First-principles data

Crystal	Space group	Method	Result
Ga3ZnAg	Cmcm	r²SCAN	n(Ga 4p) per atom summed over filled states 2.3; barycentre of the filled part of the Ga 4p band referenced to the Fermi energy -3.96 eV
ordered Hf0.375Zr0.5Ti0.125	Pmm2	r²SCAN	n(Hf 5d) per atom summed over filled states 3.2; barycentre of the filled part of the Hf 5d band referenced to the Fermi energy -1.53 eV; n(Zr 4d) per atom summed over filled states 3.0; barycentre of the filled part of the Zr 4d band referenced to the Fermi energy -1.52 eV; n(Ti 3d) per atom summed over filled states 2.9; barycentre of the filled part of the Ti 3d band referenced to the Fermi energy -1.18 eV